Within ωB97X-D3(BJ), gaseous Cr(CO)5(N2) (name: pentacarbonyl(dinitrogen)chromium) is found to have a largest C-Cr-N angle of 180 degrees.